| Compound | Functional | Remark | Result |
|---|---|---|---|
| InGaP₂ (100) [zincblende (110)] on top of Lu₂Sn₂O₇ (110) | r2SCAN+rVV10 | - | interfacial work of separation 0.946 J/m^2; shortest interfacial contact distance 1.63 angstrom; interface dipole (ID) 0.762 eV |
| P-3m1 MgCl2(0001) on P-6m2 InSe(0001) | r2SCAN+rVV10 | - | interfacial work of separation 0.178 J/m^2; shortest interfacial contact distance 3.59 angstrom; interface dipole (ID) -0.0561 eV |
| FePt (001) on top of MgH₂ (110), lattice match 3 | r2SCAN+rVV10 | this method failed a lab check: work of separation | interfacial work of separation 1.99 J/m^2 |
| Na₃As (0001) on top of Na₃P (0001) | r2SCAN+rVV10 | - | interfacial work of separation 0.820 J/m^2; shortest interfacial contact distance 2.89 angstrom; interface dipole (ID) 0.0268 eV |